Simulation summary

At the r2SCAN meta-GGA level, Cu2FeRuS4 in I-42m shows a calculated energy gap of 0.00 eV.
According to HSE06 hybrid DFT, Ba2AcSbO6 in No. 148 has a V/N of 16.6 Å³/atom.
According to r2SCANh, Na2ZnS2 in No. 72 has a net spin moment of 0.00 μB/atom.
At the DD-r2SCANH with spin-orbit coupling level, Rb2PtS2 in No. 71 shows a calculated energy gap of 2.97 eV.
According to GGA-PBE, Zr2N2S in P-3m1 has a calculated E_g (direct) of 1.63 eV.
According to HSE06 hybrid DFT, α-NaFeO2-type SrHfN2 has a calculated energy gap of 1.19 eV.
According to r2SCAN+D4, PH4Br in No. 129 has a net spin moment of 0.00 μB/atom.
According to r2SCAN+rVV10, Zr2Te3I in P63mc has a largest local moment of 0.47 μ_B, a J_s of 0.06 T, a magnitude of the spin polarisation P at the Fermi energy of 7 % and an energy of the lowest non-ferromagnetic order relative to the ferromagnetic state of -0.1 meV per magnetic atom.
At the r2SCAN+rVV10 level, Li(NH3)Br in No. 31 shows a net spin moment of 0.00 μB/atom.
At the GGA-PBEsol level, CoRh in No. 51 shows a crystallographic density D_x of 11.10 g/cm^3 and a density of states at the Fermi level of 1.20 per eV per atom.
According to r2SCAN+rVV10, Li3La2Bi3 in No. 166 has a V/N of 27.3 Å³/atom.
According to r2SCANh, RbLiLu2O4 in No. 38 has a calculated energy gap of 4.52 eV.
According to r2SCAN+D4, SbAsTe in No. 7 has a calculated monolayer E_g,dir − E_g of 0.19 eV, a depth of the highest occupied state below the vacuum level in an isolated layer of 4.98 eV, a vacuum level difference across the freestanding monolayer of 0.00 eV, a calculated E_g(monolayer) − E_g(bulk) of 1.38 eV and a net sheet magnetisation of a free-standing layer of 0 μB per nm².
At the r2SCAN meta-GGA level, Cs3NiCoO5 in No. 156 shows a crystallographic density D_x of 4.18 g/cm^3, a formation energy ΔE_cp relative to the most competing phases of 69 meV atom⁻¹ and an energy of cohesion of 3.91 eV atom⁻¹.
At the r2SCAN meta-GGA level, Hg11Te9 in No. 156 shows a V/N of 35.1 Å³/atom.
At the r2SCAN meta-GGA level, ScVAs2Te2 in No. 44 shows a crystallographic density D_x of 6.37 g/cm^3, a formation energy ΔE_cp relative to the most competing phases of 173 meV atom⁻¹, an energy of cohesion of 3.82 eV atom⁻¹ and a density of states at the Fermi level of 0.03 per eV per atom.